Calculated properties

DSH gives rhombohedral SrCaPBr (space group R3m) (keeping the SrCaAsBr lattice) a calculated E_g (direct) of 2.906 eV.